Simulation summary

We ran LAK with a full core hole on r2SCAN geometries on an O atom (neighbours Ga at 1.83 Å (which has 4 O), Ga at 1.89 Å (5 O), Ga at 1.93 Å (3 O); 3.0 Å from the defect) at an O vacancy (charge 0; the missing O was bonded to 3 Ga; nearest metals Ga at 1.5 Å, Ga at 1.6 Å, Ga at 2.3 Å, Ga at 3.4 Å and Ga at 3.4 Å) in gallium zinc oxide (amorphous, 5 Ga per 1 Zn) (1 eV broadening, energies calibrated against the measured ZnO peak) (remark: such values missed their lab check; a learned potential made the glass) and found that its onset of the O K-edge absorption (where the cross-section reaches 0.25 Mb) is 532.95 eV, its centroid of the O K-edge absorption (over 528 to 548 eV) is 538.95 eV, its peak energy of the O K-edge absorption (1st of 3 peaks) is 534.9 eV, its peak energy of the O K-edge absorption (2nd of 3 peaks) is 540.0 eV and its peak energy of the O K-edge absorption (3rd of 3 peaks) is 546.6 eV.
We ran harmonic transition-state theory on rev-vdW-DF2 on the reaction IrCl(CO)3* + Si* → Ir(CO)3* + SiCl* on Si-terminated IrSi(011) (axes b < a < c) precovered with 7.6 Si per nm² (periodic surface cell of 1.57 square nanometres) (remark: this method missed its lab check on clean surfaces' barriers; an adsorbed state may be short-lived; it may split as it lands; the path may rise further; only an estimate, as no saddle converged; may be too fast, as any rise to the separated fragments isn't counted) and found that its log10 of the forward rate constant in s⁻¹ (200 °C, per site at unit coverages) is 4.6, its log10 of the forward rate constant in s⁻¹ (300 °C, per site at unit coverages) is 6.0 and its log10 of the forward rate constant in s⁻¹ (400 °C, per site at unit coverages) is 7.0.
We ran rev-vdW-DF2 on an ordered monolayer of the carboxylic acid C12H22O2 (R-COOH → RCOO* + H*, R = undec-10-enyl, H* on a surface anion) on pristine m-ZrO₂(1̄11) (molecules packed at 2.25 per nm², 1 to a cell) (remark: this kind of calculation missed its lab check) and found that its monolayer thickness (from the uncoated surface's top atom to the molecules', not counting H) is 6.8 Å.
When one impact of a neutral 5 eV O atom on reconstructed amorphous SiO₂ with F (normal incidence, impact parameters 0.56 Å to F (1.4 Å deep) and 0.92 Å to Si (2.3 Å deep), slab at 0 K, depth measured from the topmost host atom, positive inward) is calculated with r2SCAN molecular dynamics (remark: one trajectory, not a mean; a learned potential made the glass), the distance from the projectile to its nearest atom (at 1.2 fs) is 2.85 Å, the distance from the projectile to its nearest atom (at 9.3 fs) is 2.23 Å, the distance from the projectile to its nearest atom (at 17.8 fs) is 1.67 Å, the distance from the projectile to its nearest atom (at 32.7 fs) is 1.54 Å, the distance from the projectile to its nearest atom (at 47.7 fs) is 1.49 Å and the distance from the projectile to its nearest atom (at 64 fs) is 1.56 Å.
When the oxygen-vacancy pair (Oᵢ–Vac_{Hf}) in Al3 Hf1 [I4/mmm] (D0_22 structure) is calculated with RPBE + defect scattering theory (remark: not checked against measurements), the residual resistivity in the dilute limit (averaged over directions) is 36.6 μΩ cm per at.%.
When N-segregated Cu(111)/Mo(110) coincidence interface (one solute atom per 1.11 nm², with Mo strained 0.3% and -1.7% to fit a 10:8 surface-cell match at 5.3° rotation) is calculated with GGA-PBEsol (remark: the same calculation in r2SCAN missed its lab check; an idealized interface, with no sites tried inside the Mo; the conductor would break within itself first), the Rice-Wang change in the work of separation per solute atom (negative if embrittling) (solute on the Mo fracture surface) is -1.39 eV.
We ran r2SCAN on HSE06 geometries on a platinum atom occupying a germanium lattice site (Pt_{Ge}) in rutile GeO₂ (charge +1, spin 1/2, about D2h symmetry, nucleus: O with 1 Pt at 1.91 Å and 2 Ge at 1.92 Å, 1.91 Å from the atom with the most spin, mean of 2 alike) (remark: in a test radical the isotropic part was over 25% off the all-electron value) and found that its isotropic ¹⁷O hyperfine coupling a is -17.1 MHz and its axial ¹⁷O hyperfine coupling b (A∥ = a + 2b) is -22.2 MHz.
We ran r2SCAN-D4//ωB97X-D3(BJ) on the gas-phase oxidative addition CuI + N2H4 → Cu(NH2)2I (remark: the same calculation in ωB97M-V missed its lab check on activation energies; spin-contaminated; part of the path wasn't followed, so the barrier may be higher) and found that its transition-state enthalpy at 298 K (relative to the separated reactants, singlet path) is -63.4 kJ/mol.
When an In atom (with a share of the trapped electrons; neighbours O at 2.12, 2.16, 2.29 and 2.34 Å; nearest metal In at 3.02 Å; 2.07 Å from the defect) at an O vacancy holding one H (charge -1; as H on metal; the missing O was bonded to 2 In and 1 Ga; nearest metals In at 2.0 Å, In at 2.1 Å, Ga at 2.1 Å, Zn at 2.7 Å and Zn at 3.2 Å) in amorphous In-Ga-Zn oxide (In:Ga:Zn = 2:1:1) is calculated with HSE06 ΔSCF on r2SCAN geometries (remark: not checked against measurements; a learned potential made the glass; it may ionize in a larger cell; metals trap two of the electrons, and in HSE06 such forms are almost never as stable as charge +1; without the cell's charged background, about 0.2 eV higher per unit of positive charge), the core-level In 3d binding-energy shift (relative to its element's mean in the defect-free film) is -0.93 eV.
We ran rev-vdW-DF2 on the band of the O-H stretch of hydrogen-bonded OH bonded to Si (the 3rd highest in wavenumber of 3 such; one mode per cell) at the reacting site after the step O-H* + HfCl4 → O-HfCl3* + HCl on 4H-SiC(0001) slab with one OH adsorbed on every first-layer Si atom (slab model with a cell area of 1.0 nm²) (remark: an idealized termination; the product may have lower forms) and found that its mean length of the stretching bonds is 0.991 Å.
When gold diffusion by exchange with a vacancy in Mo1 N1 [Pnma] (Mo-site substitution plus Mo vacancy, b < c < a cell convention) is calculated with PBEsol on r2SCAN geometries (remark: the same calculation in r2SCAN missed its lab check; the perfect host can distort, which makes this less sure; a structure wasn't relaxed in its final electronic state), the activation energy of diffusion at a fixed vacancy concentration is 2.46 eV.
When Sc at the Σ13 (510)[001] symmetric tilt grain boundary in bcc Mo (substitutional at the most open Mo site, one solute per 0.76 nm²) is calculated with r2SCAN meta-GGA (remark: this method missed its lab check), the segregation energy from a substitutional site in bulk Mo (negative if bound) is -1.06 eV.
We ran RPBE on V_O near the SiO₂/polar-face 4H-SiC interface (model 4) (5.1 Å into the amorphous SiO2 from interface 1, the Si face, (0001), of 4H-SiC against SiO2, total charge 0, reaction: Si-Si + a free H atom → Si• + H-Si, or a bridge of H) (remark: one path at one site in one model; may include a change elsewhere in the stack; the start is hardly a minimum; not checked against measurements) and found that its forward barrier is 0.06 eV and its reaction energy (final less initial state) is -2.20 eV.
When the band of the symmetric Ti-F stretch of F bonded to three Ti (the higher in wavenumber of 2 such; one mode per cell) on TiN(111), with a full layer of F in the places of the next N (slab model with a cell area of 0.9 nm²) is calculated with r2SCAN+rVV10 (remark: such values missed their lab check in r2SCAN+rVV10; an idealized termination), the harmonic wavenumber is 518 cm-1.
When the ligand transfer F* + NbCl5 → Cl* + NbFCl4, which hands Cl to a top In atom (originally bonded to 6 F) on (011̄2) surface of InF₃ (in-plane supercell area: 1.17 nm2) is calculated with ωB97M-V//r2SCAN+rVV10 (remark: not checked against measurements), the adsorption energy before reaction (negative if bound) is -1.65 eV and the reaction energy (from the separated reactants to the separated products) is -0.61 eV.
We ran r2SCAN meta-GGA on the yttrium-vacancy pair (Y_{Zr}–Vac_{O}) in ordered Hf₀.₅Zr₀.₅O₂ [Pc] (O position, neighbour shell 1 Hf + 2 Zr averaging 2.11 Å, spin moment 0 μB at q = +1, 1 μB at q = 0) and found that its mass-weighted displacement ΔQ between the charge states (+1/0) is 3.03 amu^½ Å and its largest displacement of an atom between the charge states (+1/0) is 0.24 Å.